[DFT-LDA] (11-21) Zr3N surface (space group P6322): E_surf = 2.1 J m⁻²